K$_{3}$CuC$_{4}$N$_{4}$ (R3c, no. 161), neutral interstitial Li atom (Li$_{i}$), cell size N$_{atoms}$ = 24; HSE06 hybrid DFT; calculated largest energy gap near the Fermi level 3.608 eV; calculated highest occupied to lowest unoccupied eigenvalue gap 0.805 eV; net spin magnetic moment per cell 1 Bohr magnetons; maximum spin magnetic moment on a single atom 0.047 Bohr magnetons
Li$_{3}$AlGa$_{2}$O$_{6}$ (C2/m, no. 12), Zn substitutional on Li (Zn$_{Li}$) (site 2 of 2), sublattice concentration 1/12; HSE06 hybrid DFT; calculated largest energy gap near the Fermi level 5.420 eV; calculated highest occupied to lowest unoccupied eigenvalue gap 0.000 eV